Computed values

We ran rev-vdW-DF2 on AlB3Sb2As2 (#8) (remark: doubtful: it includes the strain energy of another functional's geometry) and found that its formation energy is 0.3 eV per atom.

When AuTi3 (#123) (ε_biax = -1% in the (001) plane) is calculated with PET-OMAD-S (machine-learned potential), the lowest optical phonon at the zone centre (negative if imaginary) is 98.47 cm⁻¹.

We ran r2SCAN on SbTe3Se2 (#6) and found that its density is 5.967 g/cm³, its mean distance to the nearest neighbour is 2.734 Å, its lattice constant a is 5.494 Å, its lattice constant b is 4.139 Å, its lattice constant c is 8.122 Å and its β of the conventional cell is 93.45 °.

When Ni2TaSi2 (#139) (in the HfNi2Si2 lattice) is calculated with PBEsol (remark: without LO-TO splitting), the highest zone-center phonon frequency is 533 cm⁻¹.

In experiments on CsCaBr3 (Pm-3m), the density is 3.72 g/cm³ (Eu2+-doped). When cubic caesium calcium bromide ([001] axis strained uniaxially by -0.5%) is calculated with r2SCAN, the density is 3.689 g/cm³, the mean distance to the nearest neighbour is 3.086 Å, the shortest distance from Ca to its first shell of neighbours is 2.842 Å, the longest distance from Ca to its first shell of neighbours is 2.858 Å and the mean transverse strain is 0.077 %.

When Al3RhRu2 (#65) is calculated with r2SCAN, the volume is 13 Å³ per atom.

When ZnSc2Sb (#38) (in the Y2ZnSb lattice) is calculated with r2SCAN, the mean distance to the nearest neighbour is 2.942 Å and the mean distance from the Sc site to its 7 nearest neighbours is 3.144 Å.

When BaAl2Se2Te2 (Cccm) (+2% uniaxial strain along [100], other dimensions held) is calculated with r2SCAN, the static dielectric constant is 10.

We ran PBEsol on Mn2Ge3S2Se3 (#160) (under 0.5 GPa pressure) and found that its lattice constant a is 3.783 Å, its lattice constant c is 46.66 Å, its density is 5.417 g/cm³, its mean distance to the nearest neighbour is 2.647 Å and its mean distance from the Mn site to its 6 nearest neighbours is 2.635 Å.

We ran HSE06 on Ti6PdSb (Pm-3) and found that its calculated band gap is 0.0 eV.

When ZnNiPtTi (#119) is calculated with PBEsol, the lowest optical phonon at the zone centre (negative if imaginary) is 142.2 cm⁻¹.

When YHBrI (#186) ([0001] axis strained uniaxially by -1%) is calculated with HSE06+BSE, the refractive index at 589 nm with excitons is 2.469.

We ran HSE06 on Al2PAs (P3m1) (+2.4% biaxial strain in the (0001) plane) and found that its volume is 22 Å³ per atom.

When Ni5Co (#123) ([110] axis strained uniaxially by +0.8%) is calculated with HSE03 (remark: doubtful: the cell isn't fully relaxed), the calculated band gap is 0.0 eV.

We ran evGW0@r²SCAN on Cd2SrF6 (#162) and found that its calculated band gap is 7.9 eV.

We ran vdW-DF-cx on Mo4TaNb (#35) (remark: doubtful: it includes the strain energy of another functional's geometry) and found that its formation energy is -0.1 eV per atom.